CsRb3Mg4Bi4 (I4mm, tetragonal)
functional: LDA
remark: doubtful: it includes the strain energy of another functional's geometry
ΔH_mix relative to CsMgBi (P4/nmm) and RbMgBi (P4/nmm): 2.211 meV atom⁻¹

Cs3RbMg4Bi4 (I4mm, tetragonal)
functional: LDA
remark: doubtful: it includes the strain energy of another functional's geometry
ΔH_mix relative to CsMgBi (P4/nmm) and RbMgBi (P4/nmm): 1.863 meV atom⁻¹